amorphous InGaZnO4 of low density (5.24 g/cm³), Ga atom (with a share of the trapped electrons; neighbours O at 1.86, 1.88 and 1.88 Å; nearest metal In at 2.70 Å; 3.15 Å from the defect) at interstitial H (charge -1; as a hydroxyl; nearest metals In at 2.4 Å, In at 2.5 Å, Zn at 2.6 Å, Zn at 2.8 Å and Ga at 3.1 Å) / HSE06 ΔSCF on r2SCAN geometries (remark: not checked against measurements; a learned potential made the glass; metals trap two of the electrons, and in HSE06 such forms are almost never as stable as charge +1; includes a lasting rearrangement of the glass; without the cell's charged background, about 0.2 eV higher per unit of positive charge) / Ga 2p chemical shift in binding energy, referenced to the average of all Ga sites in the defect-free film: -0.77 eV